First-principles data

Task: estimate the r2SCAN result for Ta3W2Co (space group P4/mmm).
Answer: mean density of states in a window of roughly ±0.2 eV centred on EF 0.753 states/eV per atom

Task: estimate the r2SCAN result for WNi6Zn (space group P4/mmm) (biaxial ε∥ = -1%, (001) plane).
Answer: mean density of states in a window of roughly ±0.2 eV centred on EF 0.241 states/eV per atom, E_strained − E_unstrained 2.268 meV/atom and average in-plane normal stress (+ tensile, − compressive) -3.282 GPa

Q: What does LAK give for TiNi5Sb (space group P4/mmm) (constrained to the TiPd5Sb lattice)?
A: The mean density of states in a window of roughly ±0.2 eV centred on EF is 0.666 states/eV per atom.

Q: What does LDA give for ZrCu2Pb2 (space group I4/mmm) (on the lattice of ZrCu2Ge2)?
A: The mean density of states in a window of roughly ±0.2 eV centred on EF is 0.332 states/eV per atom.